DFT results

* (0001) surface of β-Si3N4 terminated by NH2 (6.0 nm⁻²) and NH (6.0 nm⁻²), etch step (*N)2(*NH)Si(OCH3) + HF(g) → (*N)2(*NH)SiF + CH3OH(g) (HF replacing OCH3), A_cell = 1.50 nm²: r2SCAN+rVV10 product Si-F bond length (new bond) 1.61 Å
* Mo(110) with a terrace F coverage of 3.6 nm⁻², etch step *MoO + *F → MoOF(g) (the Mo is an adatom, and takes F from the terrace), 1.12 nm² slab cell: transition-state theory on rev-vdW-DF2//r2SCAN+rVV10 (remark: not checked against measurements; the products lie above the transition state) base-10 logarithm of the rate constant over the barrier, in s⁻¹, at 25 °C 8.0, base-10 logarithm of the rate constant over the barrier, in s⁻¹, at 250 °C 10.1, base-10 logarithm of the rate constant over the barrier, in s⁻¹, at 600 °C 11.2
* PbZrO3 with the perovskite structure, stress-free R3c crystal, a ≤ b ≤ c along the pseudocubic cell edges: r2SCAN+rVV10 a 4.152 Å, lattice constant b 4.152 Å, c lattice parameter 4.153 Å, V_cell/Z 71.61 Å^3
* non-crystalline In–Ga–Zn oxide with [In]:[Ga]:[Zn] = 2:1:1, Ga atom (bonded to 5 O at 1.85 to 1.99 Å), quenched sample no. 6, free of defects: LAK on r2SCAN geometries (remark: such values missed their lab check; a learned potential made the glass) NQCC C_Q for Ga-71 8.0 MHz
* 3-layer stack of H-MoTe2 in AbA BcB CbC stacking, registry given bottom first, anions in caps: HSE06 on r2SCAN+rVV10 geometries (remark: not checked against measurements) layer 2 contribution to the CBM (layers counted from the bottom) 46 %, layer 3 contribution to the CBM (layers counted from the bottom) 26 %
* ligand exchange [Zn(H2O)6]²⁺ + C2H2O2S²⁻ ⇄ [Zn(C2H2O2S)(H2O)4]⁰ + 2 H2O in aqueous medium, ligand, in any protonation state: thioglycolate: LC-ωPBE-D3(BJ)/SMD//B3LYP-D4 with no outer waters (remark: the same calculation in ωB97M-V/SMD missed its lab check; the method's mean absolute error on like measurements is 8.8 log units) log stability constant (log₁₀ K) at 25 °C 24.6
* tetragonal LuNi4P2 (space group P42/mnm, no. 136), crystal structure from r2SCAN: DFT-r2SCAN ⟨vF⟩ 2.64 ×10⁵ m/s
* N2 adsorbed on W(110)-(2×1)-O with 0.5 ML O in threefold hollows, associative (non-dissociative) adsorption at 0.88 nm⁻²: RPBE shortest bond from adsorbate N to surface W 2.15 Å
* 3C-CSi (space group F-43m, no. 216), interstitial Ru (Ru_i): DFT-r2SCAN (remark: this charge state isn't settled) ruthenium Bader net charge at a total defect charge of -1 -1.01 e
* amorphous SiOCN containing 11 atomic percent hydrogen (modeled as Si40O40N18C10H14), one H2 molecule, bottleneck in one cell, ring of 8 Si + 2 C + 1 N + 5 O, center 2.1 Å from the closest atom of the pristine glass, closest contact d(H–O) = 2.16 Å: PBE0-D3(BJ) on r2SCAN+rVV10 geometries (remark: not checked against measurements; the glass is a bond-switching model) percolation barrier for permeation through the glass, measured from the free gas 0.27 eV, ETS − E_min for diffusion (TS: highest point of the easiest path through the glass, min: lowest-energy site) 0.43 eV
* HNEt2 adsorbed on amorphous SiO2 with 4.1 OH per nm², coverage 0.69 per nm², intact: HSE06-D3//r2SCAN+rVV10 (remark: the same calculation in r2SCAN+rVV10 missed its lab check; one small patch, and a learned potential made the glass; the surface is metastable, as it has a lower form; at best metastable, as a reacted form is lower in r2SCAN+rVV10) E_slab+ads − E_slab − E_ads,free -1.11 eV
* gas-phase reaction Hf(CH2SiMe3)(NMe2)3 → Hf(NMe2)3 + CH2SiMe3: a collision-limit estimate on ωB97M(2)//PBE0-D3(BJ) (remark: not checked against measurements) log10 of the upper limit to the high-pressure-limit rate constant (s⁻¹) at 200 °C -18.3, log10 of the upper limit to the high-pressure-limit rate constant (s⁻¹) at 300 °C -11.5, log10 of the upper limit to the high-pressure-limit rate constant (s⁻¹) at 400 °C -6.7
* non-crystalline In–Ga–Zn oxide with [In]:[Ga]:[Zn] = 1:2:1, O atom (neighbours Zn at 1.90 Å (which has 4 O), Ga at 1.98 Å (5 O), In at 2.16 Å (5 O), In at 2.26 Å (5 O); 2.76 Å from the defect) at an O vacancy holding one H (charge -1; as H on metal; the missing O was bonded to 2 In and 1 Ga; nearest metals Ga at 1.6 Å, In at 1.9 Å, In at 2.3 Å, In at 3.2 Å and Zn at 3.3 Å): LAK ΔSCF on r2SCAN geometries (remark: not checked against measurements; a learned potential made the glass; metals trap two of the electrons, and in HSE06 such forms are almost never as stable as charge +1; without the cell's charged background, about 0.2 eV higher per unit of positive charge) O 1s core-level binding energy shift relative to the O average in the defect-free film -0.28 eV
* In in place of one Al atom 1.1 Å below the Al-terminated Al3Ta(110) surface: BEEF-vdW on rescaled rev-vdW-DF2 geometries (remark: the same calculation in rev-vdW-DF2 missed its lab check on pure metals) formation energy of substitutional In at the Al site relative to InH3(g) − 3/2 H2(g) and Al(s) -1.08 eV, E_segr from a like site at 4.0 Å depth to this site (negative if exothermic) -0.51 eV
* Mg2Cu (space group Fddd), r2SCAN structure, axes a < b < c: DFT-HSE06 ballistic-limit conductance per cross-sectional area, current crossing the (111) plane 0.567 ×10¹⁵ S/m²
* single gas-phase pair of neutral Cl and Bi atoms, ΔE = E_pair − ΣE_atom, lowest electronic state identified: scalar-relativistic MP2 (remark: not checked against measurements; lacks spin-orbit coupling, which matters here) interatomic potential energy U(r) at r = 1 Å 177.3 eV, interatomic potential energy U(r) at r = 1.1 Å 118.9 eV, interatomic potential energy U(r) at r = 1.2 Å 80.25 eV, interatomic potential energy U(r) at r = 1.3 Å 53.85 eV, interatomic potential energy U(r) at r = 1.4 Å 35.51 eV, interatomic potential energy U(r) at r = 1.5 Å 22.76 eV